Simulation summary

## zinc-blende GaAs (space group F-43m), vacancy of Ga, charge -1, spin 1, about C3v symmetry
HSE06 results
remark: probably depends on the cell's size
total spin-up minus spin-down population of the As atoms: 1.73 electrons
total spin-up minus spin-down population of the Ga atoms: 0.27 electrons